First-principles data

Task: estimate the transition-state theory on rev-vdW-DF2//r²SCAN+rVV10 result for the reaction O-H* + MoO2Cl2 → O-MoO2Cl* + HCl (first ligand exchange) on monoclinic ZrO<sub>2</sub>(001) with a bridging hydroxyl coverage of 7.5 OH/nm² (1.07 nm² cell) (remark: r2SCAN+rVV10 missed its lab check on barriers).
Answer: log10 of the rate in s⁻¹ per unoccupied site for gas-phase reactant at 1 Torr crossing the barrier at 400 °C 1.8, log10[k(100 °C)/s⁻¹], starting from the adsorbed state -6.1, log10[k(200 °C)/s⁻¹], starting from the adsorbed state -1.8, log10[k(300 °C)/s⁻¹], starting from the adsorbed state 1.0 and log10[k(400 °C)/s⁻¹], starting from the adsorbed state 2.9

Q: What does r²SCAN on r²SCAN+rVV10 geometries give for an N atom (in Cl2H2NZr; bonded to 2 H and Zr) of the adsorbed product of the step N-ZrCl3* + NH3 → N-ZrCl2(NH2)* + HCl (earlier: ZrCl4 binds at N-H and loses Cl as HCl) on β-Si3N4(0001) with 6.0 NH2 and 6.0 NH per nm² (coverage 0.67 per nm²) (remark: the product may have lower forms)?
A: The Q<sub>Bader</sub> of N (ground state) is -1.38 e, the final-state Bader charge of N, including the core-hole charge is -1.28 e and the number of electrons gained by the adsorbate on core-hole formation from Bader analysis, which overestimates the charge transfer is 0.24.

Task: estimate the PBE0-D3(BJ)/SMD//B3LYP-D4 with no outer waters result for the aqueous conversion of [Ge(HPO4)(OH)3]⁻ (tetrahedral, singlet, ligand bound by 1 phosphoryl O, protonated at phosphoryl O) to [Ge(H2PO4)(OH)4(H2O)]⁻ (octahedral, singlet, ligand bound by 1 phosphoryl O, protonated at phosphoryl O ×2) (balanced by liquid water; ligand, in any protonation state: phosphate) (remark: not checked against measurements).
Answer: standard Gibbs free energy change at 25 °C 36.0 kJ/mol

Q: What does transition-state theory on r²SCAN+rVV10 give for the reaction [C4H11O2Si]* + Mo(CO)6 → [C4H11O2Si]Mo(CO)5* + CO at a full inhibitor layer of butyltrihydroxysilane (bound by Si(nBu)(OH)3 + H* → SiC4H11O2* + H2O; 2.8 per nm²) on amorphous SiO<sub>2</sub> with 4.1 OH/nm² (1.45 nm² cell, gas at 10 Pa) (remark: not checked against measurements; an unconfirmed saddle; one patch of a glass that a learned potential made; the slab has a lower form; with estimated vibrations)?
A: The E<sub>a</sub>(from adsorbed state, 250 °C) in the Arrhenius rate law is 1.35 eV, the log10 of the prefactor of the reaction from the adsorbed state in s⁻¹ at 250 °C is 12.4, the decadic logarithm of the rate coefficient in s⁻¹ for reaction out of the adsorbed state at 250 °C is -0.7, the log10(k<sub>rev</sub>/s⁻¹) at 250 °C is 8.3 and the log10 γ (γ = reaction probability per collision) at 250 °C is -11.7.

Q: What does RPBE//rev-vdW-DF2 give for decomposition of adsorbed CH<sub>3</sub>CH to adsorbed CH<sub>3</sub> and adsorbed CH on the Cu(111) surface?
A: The forward barrier E<sub>a</sub>,fwd, referenced to the adsorbed reactant is 1.40 eV.

Task: estimate the DD-PBE0 result for interstitial H in amorphous In-Ga-Zn oxide (In:Ga:Zn = 10:1:1) (177-atom sample no. 6, Fermi level at the conduction band minimum, against ½H2) (remark: a learned potential made the glass; the activation energy is too high, to judge by measurements).
Answer: formation plus migration energy for long-range diffusion, from the lowest-energy site, charge state +1 0.13 eV

Q: What does RPBE give for F migration by the interstitial mechanism in NiSi2 in Fm-3m (path: the lowest for long-range travel) (remark: not checked against measurements)?
A: The ΔP<sub>min</sub>, lowest principal value of the transition-state elastic dipole tensor less the orientational average of the ground-state one (P > 0 for expansion) is -1.5 eV, the intermediate principal value of the saddle-point elastic dipole tensor relative to the orientation-averaged ground state (positive = expansive) is 8.6 eV and the maximum eigenvalue of the elastic dipole difference P<sub>saddle</sub> − ⟨P<sub>gs</sub>⟩, with ⟨ ⟩ the average over orientations (positive = expansive) is 13.4 eV.

Task: estimate the PBE0-D3(BJ)//ωB97X-D3(BJ) result for the gas-phase protolysis Pt(MeCp)(CH3)3 + CH3OH → Pt(CH3O)(CH3)3 + MeCpH (MeCpH: 1-methylcyclopentadiene) (remark: the same calculation in ωB97M-V missed its lab check on activation energies; the saddle lies below the separated products).
Answer: enthalpy of activation at 298 K (singlet pathway, from separated reactants) 74.5 kJ/mol

Task: estimate the transition-state theory on r²SCAN+rVV10 result for tetrakis(tert-butoxo)hafnium adsorbed on clean molybdenum (110) surface (1.54 nm² cell, gas at 10 Pa).
Answer: base-10 logarithm of the equilibrium fractional coverage of the intact adsorbate at 250 °C, without reactions 0.0

Task: estimate the r2SCAN result for a Zn atom (bonded to 4 O; 3.74 Å from the defect) at an O vacancy holding one H (charge +1; as H on metal; the missing O was bonded to 1 In, 1 Ga and 1 Zn; nearest metals In at 2.1 Å, Zn at 2.4 Å, Ga at 3.3 Å, In at 3.5 Å and Zn at 3.7 Å) in low-density a-InGaZnO<sub>4</sub> model with ρ = 5.24 g·cm⁻³ (remark: not checked against measurements; a learned potential made the glass; includes a lasting rearrangement of the glass; without the cell's charged background, about 0.2 eV higher per unit of positive charge; with the core hole its sign may differ).
Answer: initial-state Zn 1s core-level shift (CLS) from the mean Zn binding energy in the defect-free film 0.09 eV and defect-induced initial-state shift in the Zn 1s binding energy of the same atom -0.31 eV

Task: estimate the DD-PBE0 on HSE06 geometries result for C on Si's site next to interstitial F in diamond cubic Si in Fd-3m (charge 0, spin 1/2, about Cs symmetry, nucleus: Si with 4 Si at 2.33 to 2.36 Å, 3.47 Å from the atom with the most spin, mean of 2 alike) (remark: this charge is never the stable one; probably depends on the cell's size; the isotropic part lacks core polarization).
Answer: ²⁹Si a<sub>iso</sub> -17.8 MHz and ²⁹Si anisotropic hyperfine parameter b (with A∥ = a + 2b) -0.27 MHz

Task: estimate the LAK + Boltzmann transport with a constant mean free path result for tetragonal AgHf<sub>2</sub> in I4/mmm (r2SCAN structure) (remark: the same calculation in r2SCAN missed its lab check).
Answer: normal Hall coefficient at 295 K (low field along a, negative for n-type conduction) 5.87 ×10⁻¹⁰ m³/C, ordinary Hall resistivity per unit field ρ<sub>H</sub>/B at 295 K for weak B along c (negative for electron-like conduction) 2.96 ×10⁻¹⁰ m³/C and directionally averaged low-field Hall coefficient R<sub>0</sub> at T = 295 K 4.90 ×10⁻¹⁰ m³/C